First-principles data

* monoclinic HfO₂ in P2₁/c, Cuᵢ-Mg_Hf pair, charge +2, spin 1/2, about C1 symmetry, nucleus: Hf with 7 O at 2.06 to 2.18 Å, 2.17 Å from the atom with the most spin: DFT-HSE06 atomic spin population (Voronoi partitioning) -0.011 electrons, p-orbital spin population in the atom's PAW sphere -0.001 electrons, Nd↑ − Nd↓ in the atom's PAW sphere -0.011 electrons
* cubic diamond (C), Cᵢ-Al_C pair, charge 0, spin 1/2, about C1 symmetry, nucleus: C with 4 C at 1.50 to 1.56 Å, 2.18 Å from the atom with the most spin: r²SCAN on HSE06 geometries atomic spin population (Voronoi partitioning) 0.035 electrons
* 4H-SiC, Sc_Si-F_C pair, 4H polytype, charge -1, spin 1/2, on the hexagonal site of Si and the quasi-cubic site of C, about Cs symmetry, nucleus: Si with 4 C at 1.84 to 1.89 Å, 5.16 Å from the atom with the most spin, mean of 2 alike: r²SCAN on HSE06 geometries atomic spin population (Voronoi partitioning) 0.007 electrons
* monoclinic ZrO₂, Nb_Zr-Cl_O pair, charge 0, spin 1, on the O site with 3 Zr at a mean 2.09 Å, about C1 symmetry, nucleus: Zr with 6 O at 2.04 to 2.26 Å and 1 Cl at 2.62 Å, 3.6 Å from the atom with the most spin: r²SCAN on HSE06 geometries atomic spin population (Voronoi partitioning) 0.008 electrons
* hexagonal La2O3 in P-3m1, Ge on La's site next to a vacancy of O, charge 0, spin 1/2, on the O site with 4 La at a mean 2.39 Å, about Cs symmetry, nucleus: La with 7 O at 2.40 to 2.74 Å, 5.59 Å from the atom with the most spin: DD-PBE0 on HSE06 geometries (remark: this charge is never the stable one) atomic spin population (Voronoi partitioning) 0.002 electrons
* alpha-quartz SiO₂, Kᵢ-Ga_Si pair, charge +1, spin 1/2, about C1 symmetry, nucleus: Si with 4 O at 1.60 to 1.62 Å, 3.53 Å from the atom with the most spin: DD-PBE0 on HSE06 geometries (remark: HSE06, which gave the structure, may spread the hole too far) atomic spin population (Voronoi partitioning) -0.001 electrons
* alpha-Al₂O₃, La_Al-C_O pair, charge +1, spin 1/2, about C1 symmetry, nucleus: Al with 6 O at 1.83 to 2.03 Å, 2.53 Å from the atom with the most spin: DD-PBE0 on HSE06 geometries (remark: this charge is never the stable one) atomic spin population (Voronoi partitioning) 0.005 electrons
* β-Si3N4 in P63/m, P on Si's site next to Ti on Si's site, charge -2, spin 1/2, about C1 symmetry, nucleus: Ti with 4 N at 1.93 to 1.99 Å, part of the defect and with the most spin: DFT-HSE06 atomic spin population (Voronoi partitioning) 0.843 electrons, spin-up minus spin-down s occupation in the atom's PAW sphere 0.007 electrons, p-orbital spin population in the atom's PAW sphere 0.008 electrons, Nd↑ − Nd↓ in the atom's PAW sphere 0.798 electrons
* rutile (TiO₂), V_O-Mg_Ti pair, charge -1, spin 1/2, about C1 symmetry, nucleus: Ti with 6 O at 1.88 to 2.02 Å, 2.93 Å from the atom with the most spin: DD-PBE0 on HSE06 geometries atomic spin population (Voronoi partitioning) 0.081 electrons
* zircon-type HfSiO₄, Si_Hf-Si_Hf pair, charge -1, spin 1/2, about C1 symmetry, nucleus: Hf with 8 O at 2.06 to 2.31 Å, 3.19 Å from the atom with the most spin: r²SCAN on HSE06 geometries (remark: this charge is never the stable one) atomic spin population (Voronoi partitioning) 0.000 electrons
* C-type Y₂O₃, point defect Cl_O, charge 0, spin 1/2, about C1 symmetry, nucleus: Y with 6 O at 2.27 to 2.34 Å, 3.62 Å from the atom with the most spin: DFT-HSE06 atomic spin population (Voronoi partitioning) 0.108 electrons, spin-up minus spin-down s occupation in the atom's PAW sphere 0.006 electrons, p-orbital spin population in the atom's PAW sphere 0.012 electrons, Nd↑ − Nd↓ in the atom's PAW sphere 0.057 electrons, Nf↑ − Nf↓ in the atom's PAW sphere 0.003 electrons
* diamond-cubic Ge in Fd-3m, Mn on Ge's site, at the measured lattice, charge -1, spin 2, about Cs symmetry, nucleus: Ge with 4 Ge at 2.43 to 2.45 Å, 4.04 Å from the atom with the most spin: r²SCAN on HSE06 geometries atomic spin population (Voronoi partitioning) 0.009 electrons
* ZrSiO₄ in I4₁/amd, Hᵢ-F_O pair, charge +1, spin 1/2, about C1 symmetry, nucleus: Zr with 7 O at 2.12 to 2.49 Å and 1 F at 2.35 Å, with the most spin: DD-PBE0 on HSE06 geometries (remark: this charge is never the stable one) atomic spin population (Voronoi partitioning) 0.731 electrons
* GaN, point defect Auᵢ, charge +2, spin 1/2, about Cs symmetry, nucleus: Ga with 4 N at 1.95 to 1.98 Å, 2.75 Å from the atom with the most spin: DFT-HSE06 atomic spin population (Voronoi partitioning) 0.000 electrons, spin-up minus spin-down s occupation in the atom's PAW sphere -0.001 electrons, p-orbital spin population in the atom's PAW sphere -0.003 electrons, Nd↑ − Nd↓ in the atom's PAW sphere 0.002 electrons
* HfZrO₄ in Pc, Ta_Hf-N_O pair, polar orthorhombic phase, Hf and Zr in alternate (001) planes, charge +1, spin 1/2, on the O site with 2 Hf and 1 Zr at a mean 2.11 Å, about C1 symmetry, nucleus: Ta with 1 N at 2.00 Å and 6 O at 2.01 to 2.17 Å, part of the defect, 2.0 Å from the atom with the most spin: PBEsol on HSE06 geometries (remark: this charge is never the stable one) atomic spin population (Voronoi partitioning) -0.008 electrons
* zinc-blende SiGe, point defect Hg_Si, an ordered alloy, charge 0, spin 1, about C3v symmetry, nucleus: Si with 4 Ge at 2.39 to 2.41 Å, 2.39 Å from the atom with the most spin, mean of 6 alike: r²SCAN on HSE06 geometries (remark: the ground state is unsure) atomic spin population (Voronoi partitioning) 0.033 electrons